Computed values

When InAlAsSb(11-20) (P3m1, no. 156) (4.3 Å thick film) is calculated with PBEsol, the surface energy per unit area is 0.47 J m⁻².
When chalcopyrite CuTlSe2(1 1 0) (4.1 Å thick film) is calculated with MACE-MPA-0 (machine-learned potential), the surface energy per unit area is 0.25 J m⁻².
When ZrTa2C3(10-10) (P-3m1, no. 164) (11.0 Å thick film) is calculated with PBEsol, the surface energy per unit area is 3.96 J m⁻².
We ran r²SCAN on the (10-10) surface of ZrV2N3 (P-3m1) (5.2 Å film) and found that its surface energy per unit area is 2.04 J m⁻².
We ran LDA on RuO2(1 0 0) (P42/mnm, no. 136) (11.2 Å thick film) (remark: doubtful: it includes the strain energy of another functional's geometry) and found that its surface energy per unit area is 2.00 J m⁻².
We ran PBEsol on Ti2Mo2CN(1 0 0) (I-4m2, no. 119) (6.3 Å thick film) and found that its surface energy per unit area is 2.22 J m⁻².
We ran PBEsol on Al2Ga2P2AsSb(0 1 0) (Cm, no. 8) (6.0 Å thick film) and found that its surface energy per unit area is 0.77 J m⁻².
When TiCrC2(11-20) (R-3m, no. 166) (7.3 Å thick film) is calculated with PBEsol, the surface energy per unit area is 3.14 J m⁻².
When CsCl-type NiAl(1 1 0) (6.1 Å thick film) is calculated with r²SCAN (remark: doubtful: it includes the strain energy of another functional's geometry), the surface energy per unit area is 1.81 J m⁻².
When the (11-20) surface of TaRu (R-3m) (7.3 Å film) is calculated with LDA (remark: doubtful: it includes the strain energy of another functional's geometry), the surface energy per unit area is 2.74 J m⁻².
When the (0 0 1) facet of C2/c clinoferrosilite (FeSiO3) (7.5 Å thick film) is calculated with PBE, the surface energy per unit area is 1.26 J m⁻².
We ran bond-order (force field) on wurtzite GaAs(10-10) (P63mc, no. 186) (7.0 Å thick film) and found that its surface energy per unit area is 0.94 J m⁻². Measurements on GaAs (F-43m) find a surface energy of 0.76 J/m² (single crystal, (110) face, double cantilever beam).
When SnSSe(1 1 0) (Imma, no. 74) (10.6 Å thick film) is calculated with PBE (remark: doubtful: it includes the strain energy of another functional's geometry), the surface energy per unit area is 0.24 J m⁻².
When orthorhombic FeB4(0 0 1) (4.5 Å thick film) is calculated with PBE (remark: doubtful), the surface energy per unit area is 2.57 J m⁻².
We ran PET-OMat-S (machine-learned potential) on epsilon-FeSi-type NiSi(0 0 1) (6.7 Å thick film) and found that its surface energy per unit area is 0.89 J m⁻².
When TaNSe(0 0 1) (P21/c, no. 14) (8.4 Å thick film) is calculated with r2SCAN+rVV10 (remark: doubtful: it includes the strain energy of another functional's geometry), the surface energy per unit area is 1.34 J m⁻².